Task: estimate the DFT-PBEsol result for HfO5W (#6).
Answer: volume 13.6 Å³ per atom

Q: What does DFT-PBE give for CInN2Ti2 (#8) (+1% [100] uniaxial strain)?
A: The d_max from C to its first coordination shell is 2.301 Å and the avg. transverse strain ε_T is -0.300 %.

Task: estimate the MACE-MPA-0 (machine-learned potential) result for MoVSn2S8 (C2/m).
Answer: G_H 22.45 GPa and E_VRH 56.04 GPa

Task: estimate the PW91 result for Cd2STe (P-4m2) (remark: without LO-TO splitting).
Answer: highest optical phonon frequency at Γ 240 cm⁻¹